Crystal, Symmetry, System, observed, Theory, Remark, Result
WTaS4, R3m, "neutral Ta on the W site, pure-element reservoirs, 24-atom supercell", -, r²SCAN+D3(BJ), -, defect formation energy -0.93 eV
ordered Al0.5Ga0.5N, P3m1, "neutral N vacancy (next to 1 Al and 3 Ga), 32 atoms per supercell", -, DFT-PBEsol, -, computed widest gap near the Fermi level 1.820 eV; computed gap between filled and empty levels 0.000 eV
InPt5, -, "(010)-oriented film, ~12 Å thick, outermost Pt replaced by Ni", -, DFT-HSE06, -, density of states within about 0.2 eV of the Fermi level 0.292 states/eV per atom; spin polarisation near the Fermi level 12.04 %; largest spin moment on one atom 0.938 μB
Zr2N, P-3m1, "neutral C interstitial, 27 atoms per supercell", -, EV93, -, density of states within about 0.4 eV of the Fermi level 0.632 states/eV per atom
K5F4Cl, R-3m, "neutral F vacancy (site 1 of 2), 40 atoms per supercell", -, r²SCAN+rVV10, -, net spin moment of the cell 1 μB; largest spin moment on one atom 0.021 μB
CaCs4F5, I4/m, "neutral Ca self-interstitial, 30 atoms per supercell", -, SCAN+rVV10, -, density of states within about 0.4 eV of the Fermi level 0.197 states/eV per atom
TiSb2P2, Amm2, -, -, rMS-RPBEl, doubtful: the cell and its end members may not have kept one structure, energy of mixing from TiP4 and TiSb4 in the Cmmm structure 35.37 meV/atom
Rh2Cr, I41/amd, -, -, PET-OMat-S (machine-learned potential), -, energy of formation -0.10 eV/atom
UPS, P4/nmm, "(100) surface, 14.8 Å film", -, DFT-r2SCAN, -, net moment 0.79 μB/atom
RbSb(010), P21/c, slab thickness = 10.7 Å, bulk RbSb (phase not stated): band gap 0.88 eV, DFT-r2SCAN, -, computed band gap 0.16 eV
SnNiNb, P63/mmc, -, -, DFT-r2SCAN, -, lattice constant a 4.403 Å; lattice constant c 5.825 Å
Mo3Ti, -, "(010)-oriented film, approx. thickness: 9 Å, orientation: {110} (parent cubic basis)", -, rev-vdW-DF2, -, density of states within about 0.2 eV of the Fermi level 1.001 states/eV per atom
Ni2Si3, P63/mmc, "neutral Ni vacancy, 40 atoms per supercell", -, rSCAN, -, density of states within about 0.4 eV of the Fermi level 0.273 states/eV per atom
PtLa2Si, P21/m, -, -, DFT-PBEsol, -, energy of formation -0.90 eV/atom
Au2Ag7Sn3, Amm2, "Ga substituting for Sn (next to 6 Ag and 6 Sn), 1 in 9", -, DFT-r2SCAN, -, density of states within about 0.4 eV of the Fermi level 0.287 states/eV per atom
TiLi2N2(11-20), P-3m1, slab thickness = 9.1 Å, -, DFT-HSE06, -, mean distance to the nearest neighbour 1.942 Å; distance between the film's outermost nuclei 8.082 Å; shortest distance between two atoms 1.876 Å
Fe2MoTi3, P4/mmm, -, -, DFT-r2SCAN, -, volume 13.8 Å³/atom
arsenopyrite-type FeAsSe, -, -, -, SevenNet-l3i5 (machine-learned potential), -, energy of formation -0.36 eV/atom
SnNiSc(10-10), P-62m, slab thickness = 12.3 Å, -, r²SCAN+rVV10, -, surface energy 1.80 J/m2
InZn2Au2(100), P4/mbm, slab thickness = 11.7 Å, -, DFT-PBEsol, -, surface energy 0.86 J/m2
Ba2Mg4SbAsBi2, Cm, -, -, PET-OMat-S (machine-learned potential), -, shear modulus (Hill average) 22.07 GPa; Young's modulus (Hill average) 55.11 GPa; highest zone-centre vibration of the computed cell 253.2 cm⁻¹; energy of mixing from BaMg2SbBi and BaMg2AsBi in the P3m1 structure 2.776 meV/atom; Poisson's ratio (Hill average) 0.248; longitudinal speed of sound in a polycrystal 3.627 km/s
Sn2Sc6N(111), Fm-3m, slab thickness = 20.5 Å, -, MACE-MPA-0 (machine-learned potential), -, surface energy 1.06 J/m2
V2Te3, R-3, -, -, AM05, not the ground state; doubtful: it includes the strain energy of another functional's geometry, energy of formation -0.27 eV/atom
ordered Hf1.5Zr0.5Rh, P4/mmm, -, -, DFT-PBEsol, without LO-TO splitting, top optical phonon 190 cm-1
ZrBaN2(100), P4/nmm, slab thickness = 6.2 Å, -, HLE17, -, electron affinity 1.70 eV
NiNa2Se2, Cmc21, -, -, MACE-MPA-0 (machine-learned potential), -, energy of formation -0.75 eV/atom
Zn3HfMg2(110), P4/mmm, slab thickness = 8.9 Å, -, DFT-PBEsol, -, surface energy 1.16 J/m2
NiYSiN, -, "(100)-oriented film, ~7 Å thick, indexed on the ordered crystal's axes, outermost Ni replaced by Fe", -, DFT-r2SCAN, -, density of states within about 0.2 eV of the Fermi level 0.306 states/eV per atom; spin polarisation near the Fermi level 37.61 %; largest spin moment on one atom 2.435 μB
Ag2SiTe3, Cmc21, -, -, SevenNet-0 (machine-learned potential), -, shear modulus (Hill average) 7.96 GPa; Young's modulus (Hill average) 22.29 GPa; Poisson's ratio (Hill average) 0.400; longitudinal speed of sound in a polycrystal 2.935 km/s; transverse speed of sound in a polycrystal 1.199 km/s; elastic Debye temperature 128.2 K
ZnLaF5, C2/c, "neutral La vacancy, 28 atoms per supercell", -, DFT-HSE06, -, computed widest gap near the Fermi level 6.530 eV; net spin moment of the cell 3 μB; largest spin moment on one atom 0.452 μB
Ti2Ru4Ni2Al3Si, I4mm, -, -, DFT-PBEsol, -, volume 13.0 Å³/atom
Ni2PdPt2Fe5(110), Pmmm, slab thickness = 4.3 Å, -, DFT-PBEsol, -, density of states within about 0.2 eV of the Fermi level 1.008 states/eV per atom; spin polarisation near the Fermi level -55.82 %; largest spin moment on one atom 3.036 μB